First-principles data

formula	space group	functional	net magnetization [μB/atom]
Mo2PaZnO8	I-4	r2SCAN+U	0.25